Computed values

- SiCl2OCH3 adsorbed on Si-terminated ZrSi2(021) (axes c < a < b): rev-vdW-DF2 nearest-neighbour O_ads–Zr_surf distance 2.41 Å, shortest bond from adsorbate Si to surface Si 2.30 Å, nearest-neighbour Si_ads–Zr_surf distance 3.32 Å, internal C-H bond length of the adsorbate 1.10 Å, internal C-O bond length of the adsorbate 1.45 Å, internal O-Si bond length of the adsorbate 1.68 Å